[PBE] InAl₄P₅ (indium aluminum phosphide) (R3m), -3% strain along the [0001] axis, no transverse cell relaxation: average distance from each atom to its closest neighbor = 2.359 Å, smallest first-neighbour distance of aluminum = 2.326 Å, longest Al–X distance (X = first-shell neighbor) = 2.392 Å
[PBE] moissanite-6H (silicon carbide), +2% (10-10) biaxial strain, out-of-plane dimension fixed: average distance from each atom to its closest neighbor = 1.908 Å, smallest first-neighbour distance of carbon = 1.907 Å, longest C–X distance (X = first-shell neighbor) = 1.938 Å
[PBE] WZr3Si4 (Pm), on the lattice of WTi3Si4: average distance from each atom to its closest neighbor = 2.466 Å, mean distance between the zirconium site and the 7 closest atoms = 2.627 Å
[PBE] Ta₄NbHfC₄ (tantalum niobium hafnium carbide) (C2/m), with the lattice vectors of Ta₄NbVC₄: average distance from each atom to its closest neighbor = 2.168 Å, mean distance between the hafnium site and the 6 closest atoms = 2.255 Å
[PBE] tungsten mononitride (WN) (P-6m2), with the lattice vectors of NbN: average distance from each atom to its closest neighbor = 2.235 Å, mean distance between the tungsten site and the 6 closest atoms = 2.235 Å
[PBEsol] Ga6PAs2Sb3 (P3m1), on the lattice of In6PAs2Sb3: average distance from each atom to its closest neighbor = 2.652 Å, mean distance between the gallium site and the 4 closest atoms = 2.717 Å
[PBEsol] InGaN₂ (indium gallium nitride) (Cm), +2.4% (010) biaxial strain, out-of-plane dimension fixed: average distance from each atom to its closest neighbor = 2.029 Å, smallest first-neighbour distance of nitrogen = 1.974 Å, longest N–X distance (X = first-shell neighbor) = 2.235 Å
[rev-vdW-DF2] GeBi2Sb2Te7 (P-3m1), -4.5% uniaxial strain along [11-20], other dimensions held: average distance from each atom to its closest neighbor = 3.013 Å, smallest first-neighbour distance of antimony = 2.985 Å, longest Sb–X distance (X = first-shell neighbor) = 3.179 Å
[PBE] vanadium carbide (VC) (Fm-3m), with the lattice vectors of TaC: average distance from each atom to its closest neighbor = 2.238 Å, mean distance between the vanadium site and the 6 closest atoms = 2.238 Å
[LDA] MgSn2O3, sheet, +4% uniaxial strain along a shortest lattice vector, other dimensions held: average distance from each atom to its closest neighbor = 2.053 Å, vertical distance between the top and bottom atoms = 2.323 Å, smallest first-neighbour distance of oxygen = 1.972 Å, longest O–X distance (X = first-shell neighbor) = 2.257 Å
[PBE] WMoO₆ (tungsten molybdenum oxide), 2D form, strained -2% along both in-plane axes: average distance from each atom to its closest neighbor = 1.799 Å, vertical distance between the top and bottom atoms = 6.692 Å, smallest first-neighbour distance of molybdenum = 1.677 Å, longest Mo–X distance (X = first-shell neighbor) = 1.677 Å
[PBE] neodymium monosulfide (NdS) (Fm-3m), +2.4% strain along the [001] axis, no transverse cell relaxation: average distance from each atom to its closest neighbor = 2.892 Å, smallest first-neighbour distance of neodymium = 2.892 Å, longest Nd–X distance (X = first-shell neighbor) = 2.961 Å
[r2SCAN] Sc2YAlO6 (P-6m2), on the lattice of Sc2InAlO6: average distance from each atom to its closest neighbor = 1.987 Å, mean distance between the yttrium site and the 5 closest atoms = 2.074 Å
[PBEsol] WNb₃ intermetallic (P4/mmm), +1.6% (100) biaxial strain, out-of-plane dimension fixed: average distance from each atom to its closest neighbor = 2.817 Å, smallest first-neighbour distance of tungsten = 2.817 Å, longest W–X distance (X = first-shell neighbor) = 2.847 Å
[LDA] MnGeO₄ (Cmmm), with the lattice vectors of MnSnO₄: average distance from each atom to its closest neighbor = 1.944 Å, mean distance between the germanium site and the 6 closest atoms = 1.971 Å
[PBEsol] TiTaN₂ (titanium tantalum nitride) (P4/mmm), +3% (001) biaxial strain, out-of-plane dimension fixed: average distance from each atom to its closest neighbor = 2.144 Å, smallest first-neighbour distance of tantalum = 2.144 Å, longest Ta–X distance (X = first-shell neighbor) = 2.219 Å